{"formula": "rock-salt barium selenide", "sg": "Fm-3m, No. 225", "measured": "bulk modulus = 43 GPa (high-pressure x-ray diffraction)", "xc": "DFT (r2SCAN)", "bulk modulus B0 [GPa]": 38}
{"formula": "Au", "sg": "Fm-3m", "measured": "bulk modulus = 172 GPa (298 K, adiabatic, polycrystalline average)", "xc": "PET-MAD-S 1.6 (machine-learned potential)", "bulk modulus B0 [GPa]": 118}
{"formula": "WHfN2", "sg": "P3m1, No. 156", "xc": "SevenNet-0 (machine-learned potential)", "bulk modulus B0 [GPa]": 336}
{"formula": "SnCoRu2", "sg": "Pm-3m, No. 221", "xc": "SevenNet-l3i5 (machine-learned potential)", "bulk modulus B0 [GPa]": 206}